DFT results

Calculations on the reaction TiCp2* → Ti(cyclo[CCHCHCHCH])(Cp)* + H* on Si-terminated C54-TiSi2(111) with harmonic transition-state theory on RPBE//rev-vdW-DF2 yield a log10 of the forward rate constant in s⁻¹ (200 °C) of 2.3, a log10 of the forward rate constant in s⁻¹ (300 °C) of 4.0, a log10 of the forward rate constant in s⁻¹ (400 °C) of 5.1 and a log10 of the backward rate constant in s⁻¹ (300 °C, per site at unit coverages) of 4.4. With HSE06-D3(BJ)//r2SCAN+rVV10, we obtain for Mo(CO)6 adsorbed on a full inhibitor layer of trimethoxy(phenyl)silane (bound by SiPh(OMe)3 + H* → SiC8H11O2* + CH4O; 2.1 per nm²), less one molecule per cell, on amorphous SiO₂ surface with an OH density of 4.1 nm⁻² (supercell area of 1.45 nm²) (remark: not checked against measurements; one patch of a glass that a learned potential made; the reference layer relaxed to a lower form; the slab has a lower form) a molecular adsorption energy (negative if bound) of -0.89 eV. Calculations on a Zn atom (neighbours O at 1.96, 2.00 and 2.03 Å; H at 1.57 Å; nearest metal Zn at 2.72 Å; 1.57 Å from the defect) at an O vacancy holding one H (charge +1; as H on metal; the missing O was bonded to 1 In, 1 Ga and 2 Zn; nearest metals Ga at 2.0 Å, Zn at 2.2 Å, Zn at 2.4 Å, In at 3.0 Å and Ga at 3.1 Å) in amorphous InGaZnO₄ (a-InGaZnO₄) with r²SCAN (remark: not checked against measurements; a learned potential made the glass; without the cell's charged background, about 0.2 eV higher per unit of positive charge; with the core hole its sign may differ) yield an initial-state Zn 1s binding-energy shift (relative to its element's mean in the defect-free film) of 0.47 eV and an initial-state Zn 1s binding-energy shift (relative to the same atom without the defect) of 0.02 eV. With rev-vdW-DF2//r2SCAN+rVV10, we obtain for the reaction [C2H4O]H* + MoO2Cl2 → [C2H4O]MoO2Cl* + HCl at a full inhibitor layer of ethanol (bound by EtOH → C2H5O* + ½ H2; 4.2 per nm²) on bare Pt(111) (1.67 nm² cell) (remark: not checked against measurements; the reference layer relaxed to a lower form) a reaction energy (from the separated reactants to the adsorbed products) of -0.15 eV. With optB88-vdW//rev-vdW-DF2, we obtain for the reaction Ta(N(CH3)2)N* + H* → TaN* + HN(CH3)2* on N-terminated ε-TaN(10-11) (remark: this method puts whole depositions too far uphill) a reaction energy (each species adsorbed separately) of 0.97 eV. With B2GP-PLYP-D3(BJ)//ωB97X-D3(BJ), we obtain for the gas-phase ion-pair formation e⁻ + SiH3(hmds) → SiH2(hmds)⁺ + H⁻ + e⁻ (hmds: bis(trimethylsilyl)amido) (remark: not checked against measurements) a thermochemical threshold energy at 0 K of 9.21 eV. With RPBE//r2SCAN+rVV10, we obtain for the reaction H* + H* → H2(g) (recombinative desorption) at neighbouring atoms of two dimers in one row (Si-H and Ge-H) on Si(001) surface with a 2×1 surface unit cell and H termination (surface supercell of 2.36 nm²) (remark: not checked against measurements) a reaction energy (to the separated products) of 1.74 eV, a reaction energy (to the adsorbed products, before desorption) of 1.76 eV and a desorption energy of the gaseous product of -0.02 eV. With RPBE//r2SCAN+rVV10, we obtain for the reaction C11H19O2* + H2 → Hthd + H* at a full inhibitor layer of 2,2,6,6-tetramethyl-3,5-heptanedione (enol) (bound by Hthd → C11H19O2* + ½ H2; 1.3 per nm²) on bare Cu(111) (1.48 nm² cell) (remark: r2SCAN+rVV10 missed its lab check on layers' densities and losses) an activation barrier (from the adsorbed state) of 0.15 eV, a transition-state energy (relative to the separated reactants) of 0.37 eV, a reaction energy (from the separated reactants to the adsorbed products) of -1.33 eV, a reaction energy (from the separated reactants to the separated products) of -1.99 eV and a desorption energy of the gaseous product of -0.65 eV. Calculations on gaseous TiCl4(NH3)⁺ (doublet, cation of: amminetetrachlorotitanium) with ωB97X-D3(BJ) yield a Hirshfeld charge on the Ti atom of 0.46 e, a least positive Hirshfeld charge on one Cl atom of -0.01 e, a most positive Hirshfeld charge on one Cl atom of 0.11 e, a Hirshfeld charge on the ammine ligand of 0.39 e, a Hirshfeld spin population on the Ti atom of 0.01 and a lowest Hirshfeld spin population on one Cl atom of 0.00. With r2SCAN+rVV10, we obtain for Si-doped tetragonal HfO₂ (P42/nmc) with 6.25% of the cation sites substituted (εxx = εyy = -3% referred to the polar phase's (001) plane, this phase's own lowest-energy orientation, one SQS realization, Hf₃₀Si₂O₆₄) (remark: the tetragonal cell is distorted, and is tetragonal only on average) an effective coordination number of Si of 4.0, a mean bond length of Si of 1.658 Å, an effective coordination number of Hf of 6.4, a mean bond length of Hf of 2.106 Å, an effective coordination number of O of 3.0 and a mean bond length of O of 2.051 Å. With HSE06 on r2SCAN+rVV10 geometries, we obtain for a free-standing (111) film of 3 cation layers cut from monoclinic (P21/c) Hf0.5Zr0.5O2 (Hf and Zr in alternate planes, bare) (remark: not checked against measurements) a surface energy (mean of both faces) of 1.28 J/m², an energy relative to the bulk monoclinic (P21/c) phase of 650.3 meV per cation and a magnitude of the difference between its faces' vacuum levels of 0.00 eV. With r2SCAN+rVV10//rev-vdW-DF2, we obtain for CHNHC on Ni(111) (remark: the same calculation in rev-vdW-DF2 missed its lab check) a formation energy (against CH4(g), NH3(g) and H2(g)) of 3.95 eV.